First-principles data

| compound | space group | method | DOS within ~0.2 eV of EF [states/eV per atom] |
|---|---|---|---|
| Nb₄In₃ | I4/mmm | DFT (PBEsol) | 0.638 |